First-principles data

Calculations on the reaction O-H* + WF6 → O-WF5* + HF (first ligand exchange) on dried amorphous SiO2, with strained, exposed Si and 1.4 free OH per nm² (1.45 nm² supercell) with RPBE//r2SCAN+rVV10 (remark: not checked against measurements; one patch of a glass that a learned potential made) yield a ΔE_rxn (separated reactants → separated products) of 0.36 eV, a reaction energy ΔE from non-interacting reactants to adsorbed products, desorption not included of 0.33 eV and a gaseous product desorption energy of 0.03 eV.
With r2SCAN on r2SCAN+rVV10 geometries, we obtain for a Cl atom (bonded to Hf of the surface) of reacted SiCl4 (split into Cl3Si (on Hf and O) and Cl (on Hf)) on fluorinated m-HfO2(001) with 7.6 bridging F/nm² (coverage = 0.95/nm2) (remark: one of several forms of this termination; the surface is metastable, as it has a lower form; other products may be lower) a ground-state QTAIM charge of Cl of -0.64 e, a final-state Bader charge of Cl, including the core-hole charge of 0.07 e and an extra electrons in the adsorbate's Bader volumes with the core hole relative to the ground state (overestimate of charge transfer) of 0.24.
Calculations on the pre-reactive complex for the protonolysis reaction NbF5 + CH3SH → Nb(CH3S)F4 + HF in the gas phase (spin multiplicity 1) with PBE0-D3(BJ)//ωB97X-D3(BJ) (remark: not checked against measurements) yield a ΔH(298 K) relative to separated reactants of -67.1 kJ/mol.
With LAK on r2SCAN geometries, we obtain for an In atom (bonded to 4 O at 2.01 to 2.08 Å) in amorphous In-Ga-Zn oxide (In:Ga:Zn = 3:1:1) (defect-free, quenched sample 8) (remark: such values missed their lab check, which had only other elements; a learned potential made the glass) a ¹¹⁵In C_Q of -138 MHz.
With LAK on r2SCAN geometries, we obtain for an O atom (bonded to 3 In and 1 Zn; to 2 In and 1 Zn without the defect; 2.91 Å from the defect) at an O vacancy holding two H (charge 0; as two H on metals; the missing O was bonded to 4 In; nearest metals In at 1.7 Å, In at 2.4 Å, In at 2.4 Å, In at 2.8 Å and Zn at 3.7 Å) in non-crystalline In-Zn oxide of metal composition In:Zn = 2:1 (remark: such values missed their lab check; a learned potential made the glass; includes a lasting rearrangement of the glass) an electric quadrupole coupling constant C_Q of the O-17 nucleus of -2.09 MHz.
With PBEsol on rescaled r2SCAN geometries, we obtain for a self-supporting film (orientation (101), thickness 0.75 nm) of tetragonal copper dialuminide [No. 140] (12-atomic-layer slab, both surfaces Al-terminated, unrelaxed spacing of 0.34 Å to the subsurface Cu layer, ordered Cl adlayer (4.3 atoms/nm²) on the top surface, T = 300 K, transport along [010]) (remark: not checked against measurements) a Sharvin conductance per width GSh/W at a Fermi-level offset of -0.2 eV of 5.66 G₀/nm, a Sharvin conductance per width GSh/W at a Fermi-level offset of -0.1 eV of 5.78 G₀/nm, a Sharvin conductance per width GSh/W at a Fermi-level offset of +0.1 eV of 6.47 G₀/nm and a Sharvin conductance per width GSh/W at a Fermi-level offset of +0.2 eV of 5.72 G₀/nm.
With PBEsol on HSE06 geometries, we obtain for Ru on Si's site in 4H-SiC [P63mc] (4H polytype, charge +1, spin 1/2, on the hexagonal site of Si, about C1 symmetry, nucleus: Si with 4 C at 1.88 to 1.91 Å, 3.11 Å from the atom with the most spin) (remark: sensitive to the k-mesh; the isotropic part lacks core polarization) an A_iso(²⁹Si) of -20.3 MHz and an axial component b of the ²⁹Si hyperfine tensor (A∥ = a + 2b) of -4.01 MHz.
With HSE06 on r2SCAN geometries, we obtain for an O atom (bonded to 4 Zn; 3.55 Å from the defect) at an O vacancy with one H 2.7 Å away (charge -1; as H on metal; the missing O was bonded to 4 Zn; the metals nearest to the vacant site are Zn at 1.6 Å, Zn at 1.7 Å, Zn at 1.7 Å, Zn at 2.8 Å and Zn at 3.1 Å) in non-crystalline In-Zn oxide of metal composition In:Zn = 1:5 (remark: such values missed their lab check; a learned potential made the glass; metals trap two of the electrons, and in HSE06 such forms are almost never as stable as charge +1) an electric quadrupole coupling constant C_Q of the O-17 nucleus of 1.36 MHz.
With r²SCAN, we obtain for an arsenic dangling bond with two Ga neighbours and one Al neighbour plus an added H atom, near an Al2O3/GaAs(001) (As-terminated) interface (within GaAs at 1.0 Å from interface 2, formed by Al2O3 and the lower GaAs(001) surface terminated by arsenic) (remark: one site in one model; one charge is only metastable; a lower structure may be missing; a nearby site is lower; a lower state of another sort isn't counted; leaves out a rebonding of the stack that the other functionals include; the same calculation in HSE06 missed its lab check) a trap energy ET − EV for the +1/0 transition, with respect to the GaAs valence band of -0.58 eV.
With HSE06//r2SCAN+rVV10, we obtain for the reaction 1/2 H2(g) → H(surface) on reconstructed, initially clean β-Si3N4(0001) surface with 18.7 adsorbed H atoms per nm² (1.50 nm² surface cell) (remark: not checked against measurements; a rebuilt layer, which a real surface needn't reach; its edge-sharing tetrahedra may be unusually reactive) an integral reaction energy at this coverage, averaged from zero coverage of -0.74 eV and an interval-averaged reaction energy (coverage from 12.0/nm² to the current coverage) of 0.22 eV.
Calculations on the reaction B-N + CH3OH → B-OCH3 + H-N of one molecule with one B-N bond in amorphous SiBCN with 8% H (modelled as Si28B24N54C8H10) (at one 1.47 Å bond picked for a low product, with the attacked B bonded to 3 N, and the leaving N to 3 B at angles of 96° and 118° to the bond) with PBE0-D3(BJ) on r2SCAN+rVV10 geometries (remark: the glass is a bond-switching model; this glass's gap and easiest reactions may be those of defects) yield a calculated gamma-point energy gap of the simulation cell before exposure to the molecule of 4.09 eV.
Calculations on an O atom (bonded to 2 In and 2 Ga; 3.89 Å from the defect) at interstitial H (charge +1; as a hydroxyl; nearest metals Zn at 2.3 Å, In at 2.4 Å, Ga at 2.6 Å, In at 2.6 Å and Ga at 2.8 Å) in a-In–Ga–Zn–O with cation ratio In:Ga:Zn = 1:2:1 with LAK on r2SCAN geometries (remark: such values missed their lab check; a learned potential made the glass; the sign means little, as η is near 1) yield an electric quadrupole coupling constant C_Q of the O-17 nucleus of 1.64 MHz.